[DFT (PBEsol)] SnZnSe2, free-standing 2D crystal: directionally averaged hole effective mass (harmonic mean) = 0.769 m_0
[LAK] In3AlP4 [Pm], on the lattice of In3AlAs4: directionally averaged hole effective mass (harmonic mean) = 0.231 m_0
[DFT (LDA)] CsHgSbSe3 [Cmc21, orthorhombic]: directionally averaged hole effective mass (harmonic mean) = 0.444 m_0
[PBEsol+U] Cu2InAlO4 [P2/m, monoclinic], -1.6% equibiaxial strain in (001) (remark: doubtful): directionally averaged hole effective mass (harmonic mean) = 1.248 m_0
[DFT (r2SCAN)] KLaHf2O6 [Fm-3m, cubic] (remark: doubtful): directionally averaged hole effective mass (harmonic mean) = 1.411 m_0
[DFT (PBE)] Li2CS3 [C2/m] (remark: doubtful): directionally averaged hole effective mass (harmonic mean) = 1.000 m_0
[optB88-vdW] Li2ZnSnS4 [I-4, tetragonal]: directionally averaged hole effective mass (harmonic mean) = 0.603 m_0
[DFT (PBEsol)] CsI [Fm-3m], +3% biaxial strain in the (001) plane, other dimensions held: directionally averaged hole effective mass (harmonic mean) = 1.253 m_0, E_strained − E_unstrained = 7.133 meV atom⁻¹, average in-plane normal stress (+ tensile, − compressive) = 0.646 GPa
[DFT (PBE)] HfZrS4, sheet, +1% uniaxial strain in its plane, at right angles to a shortest lattice vector: directionally averaged hole effective mass (harmonic mean) = 0.262 m_0, E_strained − E_unstrained = 0.834 meV atom⁻¹, 2D uniaxial stress σ (positive in tension) = 0.733 N/m
[DFT (LDA)] InGaAl2O6 [R3, rhombohedral] (remark: doubtful): directionally averaged hole effective mass (harmonic mean) = 1.631 m_0
[GLLB-SC] SiO2 [P6222, hexagonal], +1% equibiaxial strain in (0001) (remark: doubtful): directionally averaged hole effective mass (harmonic mean) = 3.101 m_0
[DFT (PBE)] ScGa2AlO6 [R3, rhombohedral] (remark: doubtful): directionally averaged hole effective mass (harmonic mean) = 1.991 m_0